tetragonal F4 La2 S2 Sr1 (I4/mmm), antisite S on the F sublattice
functional: r2SCAN with HSE06 band edges
unpaired electron number in the q = +1 state: 0.00
unpaired electron number in the q = 0 state: 1
unpaired electron number in the q = -1 state: 0.00